Calculated properties

transition-state theory on r²SCAN+rVV10 with RPBE's prefactor gives an isolated Zn adatom at a close-packed step edge of Ni(100) (remark: this method missed its lab check on barriers) a rate per path of hopping on the terrace (25 °C) of 13000 s⁻¹, a rate per path of hopping on the terrace (100 °C) of 660000 s⁻¹, a rate per path of hopping on the terrace (250 °C) of 5.6e+07 s⁻¹ and a rate per path of hopping on the terrace (400 °C) of 6.6e+08 s⁻¹.
transition-state theory on PBEsol with r²SCAN+rVV10's prefactor gives an adsorbed Bi monomer at a type-B step (triangular microfacet) on Al(111) (remark: the same calculation in r2SCAN+rVV10 missed its lab check on barriers) a rate per path of hopping on the terrace (25 °C) of 3.5e+09 s⁻¹, a rate per path of hopping on the terrace (100 °C) of 1.2e+10 s⁻¹ and a rate per path of hopping on the terrace (250 °C) of 4.6e+10 s⁻¹.
transition-state theory on RPBE with PBEsol's prefactor gives a single Ta adatom at a B step (with a triangular microfacet) of Pt(111) (remark: the same calculation in r2SCAN+rVV10 missed its lab check on barriers; the adatom is metastable, as it's lower once it enters or rearranges the surface; only a scale, as the barrier is under 3 kT) a rate per path of hopping on the terrace (400 °C) of 1.6e+11 s⁻¹.
transition-state theory on RPBE gives the Hf monomer at an A step (square microfacet) on Co(0001) (remark: the same calculation in r2SCAN+rVV10 missed its lab check on barriers) a rate per path of hopping on the terrace (25 °C) of 2.3e+09 s⁻¹, a rate per path of hopping on the terrace (100 °C) of 8.3e+09 s⁻¹ and a rate per path of hopping on the terrace (250 °C) of 3.7e+10 s⁻¹.
transition-state theory on RPBE with PBEsol's prefactor predicts that a single Au adatom at a close-packed step of Ta(110) (remark: the same calculation in r2SCAN+rVV10 missed its lab check on barriers) has a rate per path of hopping on the terrace (25 °C) of 1.1e+06 s⁻¹, a rate per path of hopping on the terrace (100 °C) of 1.6e+07 s⁻¹, a rate per path of hopping on the terrace (250 °C) of 3.7e+08 s⁻¹ and a rate per path of hopping on the terrace (400 °C) of 2.1e+09 s⁻¹.
transition-state theory on PBEsol with r²SCAN+rVV10's prefactor predicts that the W monomer at an A step (square microfacet) on Cu(111) (remark: the same calculation in r2SCAN+rVV10 missed its lab check on barriers; the adatom is metastable, as it's lower once it enters or rearranges the surface) has a rate per path of hopping on the terrace (25 °C) of 4.4e+10 s⁻¹.
transition-state theory on r²SCAN+rVV10 with PBEsol's prefactor gives an adsorbed Cr monomer at a type-B step (triangular microfacet) on Hf(0001) (remark: this method missed its lab check on barriers; the slab's magnetism may be an artefact; only a scale, as the barrier is under 3 kT) a rate per path of hopping on the terrace (25 °C) of 5.7e+11 s⁻¹, a rate per path of hopping on the terrace (100 °C) of 7.2e+11 s⁻¹, a rate per path of hopping on the terrace (250 °C) of 9.4e+11 s⁻¹ and a rate per path of hopping on the terrace (400 °C) of 1.1e+12 s⁻¹.
transition-state theory on PBEsol with r²SCAN+rVV10's prefactor gives a single Mg adatom at an A step (with a square microfacet) of Ag(111) (remark: the same calculation in r2SCAN+rVV10 missed its lab check on barriers; only a scale, as the barrier is under 3 kT) a rate per path of hopping on the terrace (25 °C) of 3.7e+11 s⁻¹, a rate per path of hopping on the terrace (100 °C) of 5.2e+11 s⁻¹, a rate per path of hopping on the terrace (250 °C) of 7.8e+11 s⁻¹ and a rate per path of hopping on the terrace (400 °C) of 9.7e+11 s⁻¹.
transition-state theory on PBEsol predicts that an isolated Sb adatom at a close-packed step edge of Nb(110) (remark: the same calculation in r2SCAN+rVV10 missed its lab check on barriers) has a rate per path of hopping on the terrace (25 °C) of 1.3e+06 s⁻¹, a rate per path of hopping on the terrace (100 °C) of 2.2e+07 s⁻¹, a rate per path of hopping on the terrace (250 °C) of 5.6e+08 s⁻¹ and a rate per path of hopping on the terrace (400 °C) of 3.3e+09 s⁻¹.
transition-state theory on PBEsol predicts that a single Ru adatom at a square-microfaceted A step of Ru(0001) whose edge has W in every third site (remark: the same calculation in r2SCAN+rVV10 missed its lab check on barriers; the added element's arrangement is assumed) has a rate per path of hopping on the terrace (25 °C) of 2.3 s⁻¹, a rate per path of hopping on the terrace (100 °C) of 640 s⁻¹, a rate per path of hopping on the terrace (250 °C) of 390000 s⁻¹ and a rate per path of hopping on the terrace (400 °C) of 1.4e+07 s⁻¹.
transition-state theory on RPBE with r²SCAN+rVV10's prefactor gives the Mn monomer at an A step (square microfacet) on Os(0001) (remark: the same calculation in r2SCAN+rVV10 missed its lab check on barriers) a rate per path of hopping on the terrace (25 °C) of 2e+09 s⁻¹, a rate per path of hopping on the terrace (100 °C) of 8.4e+09 s⁻¹, a rate per path of hopping on the terrace (250 °C) of 4.2e+10 s⁻¹ and a rate per path of hopping on the terrace (400 °C) of 1e+11 s⁻¹.
transition-state theory on r²SCAN+rVV10 with PBEsol's prefactor gives an isolated Co adatom at a close-packed step edge of Rh(100) (remark: this method missed its lab check on barriers; the program warned about an electronic state; the slab's magnetism may be an artefact) a rate per path of hopping on the terrace (25 °C) of 0.011 s⁻¹, a rate per path of hopping on the terrace (100 °C) of 9.2 s⁻¹, a rate per path of hopping on the terrace (250 °C) of 19000 s⁻¹ and a rate per path of hopping on the terrace (400 °C) of 1.3e+06 s⁻¹.
transition-state theory on RPBE with r²SCAN+rVV10's prefactor predicts that a single Zn adatom at a close-packed step of Ir(100) (remark: the same calculation in r2SCAN+rVV10 missed its lab check on barriers) has a rate per path of hopping on the terrace (25 °C) of 650 s⁻¹, a rate per path of hopping on the terrace (100 °C) of 61000 s⁻¹, a rate per path of hopping on the terrace (250 °C) of 1.1e+07 s⁻¹ and a rate per path of hopping on the terrace (400 °C) of 1.9e+08 s⁻¹.
transition-state theory on r²SCAN+rVV10 with PBEsol's prefactor gives an adsorbed Ag monomer at a type-B step (triangular microfacet) on Pd(111) (remark: this method missed its lab check on barriers; the slab's magnetism may be an artefact; only a scale, as the barrier is under 3 kT) a rate per path of hopping on the terrace (100 °C) of 1.2e+11 s⁻¹, a rate per path of hopping on the terrace (250 °C) of 2.5e+11 s⁻¹ and a rate per path of hopping on the terrace (400 °C) of 3.7e+11 s⁻¹.
transition-state theory on PBEsol with r²SCAN+rVV10's prefactor predicts that a single Rh adatom at a B step (with a triangular microfacet) of Au(111) (remark: the same calculation in r2SCAN+rVV10 missed its lab check on barriers; the adatom is metastable, as it's lower once it enters or rearranges the surface; functionals disagree on its spin) has a rate per path of hopping on the terrace (25 °C) of 8.8e+09 s⁻¹, a rate per path of hopping on the terrace (100 °C) of 2.6e+10 s⁻¹ and a rate per path of hopping on the terrace (250 °C) of 9e+10 s⁻¹.